DFT results

## ZrAgAl in P31m
LDA results
near-Fermi-level density of states (DOS, window half-width ≈ 0.4 eV): 0.567 states/eV per atom

## TiVGe in Pnma, (001) face, 8.0 Å film
r2SCAN results
vacuum work function: 4.18 eV

## CaMgS2 in Cmcm, (001) face, 8.2 Å film
HSE06 results
calculated lowest direct bandgap: 4.159 eV

## MgSc2MnO6 in R-3, (11-20) face, 10.5 Å film
HSEsol results
largest atomic spin magnetic moment: 2.727 μ_B

## Ti5Re2Mo in Pmm2
PBEsol results
near-Fermi-level density of states (DOS, window half-width ≈ 0.4 eV): 1.247 states/eV per atom
Voigt–Reuss–Hill shear modulus: 72.71 GPa
modulus of elasticity (Hill average): 191.7 GPa
ω_max(Γ) of the simulation cell: 298.8 cm^-1
ΔH_mix relative to Ti5Mo3 (Pmm2) and Ti5Re3 (Pmm2): -14.74 meV per atom
Poisson's ratio (Voigt–Reuss–Hill average): 0.318

## InGeTe in R-3m, ultrathin sheet, 1 layer
PBEsol+D3(BJ) results
E_vac − E_VBM: 5.15 eV

## RbCl3 in P-1, (100) face, 22.0 Å film
HSE12s results
remark: doubtful: the run may have ended in a false, metastable or unconverged electronic or spin state
E_vac − E_VBM: 7.98 eV

## Y5RuIn4 in P4/mmm, neutral In vacancy (12-fold site), 40-atom cell, from the pure elements
MACE-MPA-0 (machine-learned potential) results
defect formation enthalpy ΔH_f: 1.68 eV

## SrSi2-type BaSi2, (001) face, 15.0 Å film
TASK results
remark: doubtful
vacuum work function: 2.68 eV

## 1T-HfTe2, Nb on the Hf site (Nb_Hf), 1 in 9
r2SCAN+D3(BJ) results
a-axis length: 3.933 Å
c lattice constant: 6.765 Å
average distance from the dopant site to its 6 nearest neighbors: 2.836 Å
ΔV/V (per-atom volumes): -2.018 %

## BaZnSi in P63/mmc, (11-20) face, 6.4 Å film
PBEsol results
near-Fermi-level density of states (DOS, window half-width ≈ 0.2 eV): 0.687 states/eV per atom

## Rb2MgCl2Br2 in I4/mmm, (100) face, 12.5 Å film
HSE06 results
calculated lowest direct bandgap: 5.037 eV

## Fe3IrSi4 in R3, neutral antisite Fe on the Ir sublattice (Fe_Ir), 32-atom cell
PBEsol results
avg. 1NN radial relaxation around the defect (+ outward, − inward): -0.055 Å
maximum host-atom displacement: 0.105 Å

## Ti4Rh5Al in P4/mmm, (101) face, 8.6 Å film
r2SCAN results
mean nearest-neighbor separation: 2.527 Å
vertical distance between the film's topmost and bottommost nuclei: 8.110 Å
shortest interatomic distance: 2.456 Å

## RbCaH2F in P4/mmm, Sb substituting for Ca, 1 in 6
TM results
net spin magnetisation per cell: 1 μ_B
largest atomic spin magnetic moment: 0.241 μ_B

## La2Pt2Ge3 in P21/m
r2SCAN results
near-Fermi-level density of states (DOS, window half-width ≈ 0.4 eV): 0.389 states/eV per atom

## ordered MoIn0.5Ga0.5O4 in Imm2
PBEsol+DMFT results
calculated bandgap energy: 0.00 eV

## In2Al3P3As2 in Imm2
MACE-MPA-0 (machine-learned potential) results
remark: without LO-TO splitting
highest Γ-point phonon frequency: 403 cm^-1

## Rb13Ba2Au5Br10 in I4, far pair
rev-vdW-DF2 results
calculated max. energy gap near E_F: 2.690 eV
calculated energy of the lowest unoccupied state relative to the highest occupied state: 0.000 eV

## CuMnBiSe3 in P21/m, (001) face, 16.5 Å film
r2SCAN results
remark: not the ground state
surface energy σ: 0.46 J m⁻²

## Hf3Ta2NbC6 in P-1, B on the C site (B_C) (next to 3 Hf, 2 Nb and 1 Ta), 1 in 12
r2SCAN results
a-axis length: 3.220 Å
lattice constant b: 5.596 Å
c lattice constant: 8.518 Å
average distance from the dopant site to its 6 nearest neighbors: 2.293 Å
ΔV/V (per-atom volumes): 0.776 %

## tetragonal Fe2B, Sb on the Fe site (Sb_Fe), 1 in 16
r2SCAN results
a-axis length: 5.152 Å
c lattice constant: 4.283 Å
average distance from the dopant site to its 15 nearest neighbors: 2.609 Å
ΔV/V (per-atom volumes): 3.597 %

## Ag3Al5 in P2/m
r2SCAN+rVV10 results
near-Fermi-level density of states (DOS, window half-width ≈ 0.4 eV): 0.291 states/eV per atom

## Ba4CaZn, slab model of the (101) surface, about 8 Å thick (on the ordered crystal's own axes)
HSE06 results
remark: doubtful: this k-mesh is coarse for a metal
vacuum work function: 2.30 eV